DFT results

At the vdW-DF-cx level, Co₄MoTi₅ [P4/mmm] (-1.5% isotropic strain within the (110) plane) shows a computed band gap of 0.0 eV.
At the HSE06 hybrid DFT level, B₅N₂P₂As [I4̄m2] (under 2.5 GPa pressure) shows a computed band gap of 1.1 eV.
At the r2SCAN meta-GGA level, YSc₂ [P6/mmm] shows a computed band gap of 0.0 eV.
At the TPSSh level, AlAgSeTe [I2₁2₁2₁] shows a computed band gap of 1.9 eV.
According to HSE06+D3(BJ), V₈Te₃Se [I4mm] has a computed band gap of 0.0 eV.
At the HISS level, HfSnS2Te2 [P3m1] (+2% uniaxial strain along [11-20]) shows a computed band gap of 0.0 eV.
According to rVV10, Ag₂TeI₆ [R3̄] has a computed band gap of 1.1 eV.
According to HSE06 hybrid DFT, zinc blende GaN (+2.25% strain along [111], no Poisson relaxation) has a computed band gap of 2.8 eV. Experimentally, unstrained GaN (cubic, F-43m) has a band gap of 3.23 eV (300 K).
At the r2SCAN meta-GGA level, CdZnAt₄ [P222₁] shows a computed band gap of 2.2 eV.
At the r2SCAN+D3(BJ) level, Ga₄Ca₃Sr₃As₈ [C2] shows a computed band gap of 1.0 eV.
According to HSE06 hybrid DFT, VMo3 [Fm-3m] has a computed band gap of 0.0 eV.
At the HSE06+D3(BJ) level, ZrNb₄S₉Te [P3m1] shows a computed band gap of 0.0 eV.
According to HISS+SOC, Sn₄PtIr [P4/mmm] has a computed band gap of 0.0 eV.
At the r2SCAN+D3(BJ) level, Bi₄Sb₂Se₃ [P3̄m1] shows a computed band gap of 0.6 eV.
According to DFT (PBEsol), AlZnScO₄ [Imma] (same cell size and shape as ScZnGaO₄) has a computed band gap of 3.2 eV.
At the r2SCAN+rVV10 level, GaFe₅ [Cmmm] (+0.8% isotropic strain within the (001) plane) shows a computed band gap of 0.0 eV.
According to HSE06 hybrid DFT, GaInO₃ II (+0.8% isotropic strain within the (112̄0) plane) has a computed band gap of 3.2 eV. When unstrained GaInO3 (β-Ga2O3 type, C2/m) is measured, the band gap is 3.3 eV (approximate).
At the HSE06 hybrid DFT level, FeV₂ [P3̄m1] (same cell size and shape as V₂Ru) shows a computed band gap of 0.0 eV.
According to WC, InAu₂PdCo [P3m1] (remark: not the ground state) has a computed band gap of 0.0 eV.
At the HSE06 hybrid DFT level, Ta₂SrS₆ [P3̄1m] shows a computed band gap of 2.1 eV.
At the r2SCAN meta-GGA level, cubic ZnS (uniaxial strain ∥ [001]: -2%) shows a computed band gap of 2.7 eV. Experiment gives unstrained ZnS (sphalerite, F-43m) a band gap of 3.6 eV (at Γ).
At the HSE06 hybrid DFT level, Zn₂Hg₂CdSe₅ [I4̄m2] (+1% isotropic strain within the (001) plane) shows a computed band gap of 1.0 eV.
At the DFT (PBEsol) level, In₂Na₄PSb [Amm2] (same cell size and shape as Na₄Ag₂PSb) shows a computed band gap of 0.0 eV.
According to r2SCAN meta-GGA, InAlSe2 [P-1] (on the lattice of InAlS2) has a computed band gap of 0.0 eV.